According to HSE06, Na₂AgHgF₇ in Imma has a net magnetic moment μ of 0.00 μ_B/atom.